{"compound": "CaZrV2O8", "space_group": "I-4m2", "system": "vanadium vacancy, at (0, 0, 0.5) on the 2b Wyckoff position", "method": "r2SCAN with HSE06 band edges", "unpaired electron count at charge +3": 2, "unpaired electron count at charge +2": 1, "unpaired electron count at charge -1": 0.00, "unpaired electron count at charge -2": 1, "unpaired electron count at charge -3": 0.00, "unpaired electron count at charge -5": 0.00}
{"compound": "SrCaO2", "space_group": "R-3m", "system": "(10-14) face, top layer SrCaO2, then SrCaO2", "method": "DFT-r2SCAN", "computed Eg(surface) [eV]": 3.17}
{"compound": "keatite silicon dioxide", "system": "(001) face, top layer half a plane of O, then half a plane of O, O, 3 Si, O, 2 O, 2 O, O, 3 Si, O, 2 O, 2 O, O, 3 Si, O and 2 O", "method": "DFT-r2SCAN", "height of occupied surface states above the valence-band maximum (VBM) [eV]": 2.50, "unoccupied surface-state position below the conduction band edge [eV]": 1.14, "direction-averaged surface stress (tensile positive) [N/m]": 2.0}
{"compound": "CuAlTeS", "space_group": "Cc", "system": "Mg on Cu's site, in the growth that favours it most", "method": "r2SCAN with HSE06 band edges", "remark": "further charges may be stable", "energy of defect formation with the Fermi level at the gap centre [eV]": 1.07}